Simulation summary

monoclinic ordered Mg0.5Cd0.5Cl2 [C2/m] | r²SCAN+rVV10 | effective mass of electrons at an angle of 11° to the normal of the (100) plane: 0.63 m_e | electron mass transverse to that direction: 0.40 m_e